Compound	Space group	System	Method	Remark	Vacuum work function [eV]
Ni	-	(0001)-oriented film, approx. thickness 8 Å, Cu instead of the outermost Ni	LDA	-	5.32
ScInN$_{2}$	-	(010)-oriented film, around 8 Å thick, {110} surface in the parent cubic setting	GGA-PBEsol	doubtful	4.24
GeBi$_{2}$Te$_{4}$	R3m	2D sheet, 2 monolayers	LDA	doubtful	5.43
TiW	Cmmm	(010) face, 11.3 Å slab	GGA-PBEsol	-	4.73